{"compound": "Bi2IrSe5", "space_group": "P-1", "method": "r2SCAN+rVV10", "volume [Å³ per atom]": 27}
{"compound": "MnFe5B3", "space_group": "Amm2", "method": "DFT (r2SCAN)", "computed electronic band gap [eV]": 0.0}
{"compound": "ReBO4", "space_group": "I41/amd", "method": "hybrid DFT (HSE06)", "volume [Å³ per atom]": 9}
{"compound": "Cu2SnPS4F", "space_group": "P21/c", "system": "no spin", "method": "r2SCAN+rVV10", "computed minimum vertical gap between the valence and conduction bands [eV]": 1.17}
{"compound": "Na3BI6", "space_group": "C2/m", "system": "(11-2) surface", "method": "DFT (r2SCAN)", "surface energy per unit area [J m-2]": 0.1}
{"compound": "ScZrO2N", "space_group": "Ibca", "method": "r2SCAN+rVV10", "net magnetic moment μ [μ_B/atom]": 0.0}
{"compound": "Ag2Zn3O4", "space_group": "P-3m1", "method": "DFT (r2SCAN)", "net magnetic moment μ [μ_B/atom]": 0.0}
{"compound": "SrTiO", "space_group": "P4/nmm", "method": "DFT (r2SCAN)", "maximum magnetic moment on an individual atom [μ_B]": 1.07, "net magnetization [T]": 0.00, "absolute spin polarisation at the Fermi level [%]": 0.00, "magnetic energy difference ΔE = E_other − E_FM (lowest-energy other order) [meV per magnetic atom]": -34}
{"compound": "Ca2Fe3RuSi4", "space_group": "P1", "system": "(001) face", "method": "DFT (r2SCAN)", "work function φ [eV]": 2.1}
{"compound": "TlAuS2", "space_group": "P4/mbm", "system": "(100) face", "method": "DFT (r2SCAN)", "surface energy per unit area [J m-2]": 0.2}
{"compound": "Zr3Pt4Sb4", "space_group": "P-43m", "method": "DFT (r2SCAN)", "computed electronic band gap [eV]": 1.3}
{"compound": "Ta4Pt5Ge5", "space_group": "I-4", "method": "hybrid DFT (HSE06)", "computed minimum vertical gap between the valence and conduction bands [eV]": 2.01, "computed E_gap with SO coupling [eV]": 1.64}